Computed values

Formula & Symmetry & Functional & Cr 3d projected DOS at the Fermi level (states/eV per Cr atom) & Mn 3d projected DOS at the Fermi level (states/eV per Mn atom) & Co 3d projected DOS at the Fermi level (states/eV per Co atom) \\
\hline
Cr$_2$MnCo & P4mm & r2SCAN meta-GGA & 0.40 & 0.085 & 0.41 \\